Simulation summary

1. ordered MgSe0.75S0.25 (Pm-3m), Cl at the S position, site fraction 1/4: HSE (remark: doubtful) net spin magnetisation per cell 0.000 μ_B, max. atomic spin moment ms 0.000 μ_B
2. CaMg3Cl8 (C2/m): PBE+D3(BJ) average distance d_avg from Mg to the 6 nearest atoms 2.528 Å, average distance d_avg from Ca to the 6 nearest atoms 2.682 Å
3. InGa2N3 (Cmc21), (100) surface, 5.0 Å film: WC E_vac − E_VBM 5.89 eV
4. HfGeSiN4 (Cc): r²SCAN (remark: doubtful: it includes the strain energy of another functional's geometry) heat of formation -0.94 eV per atom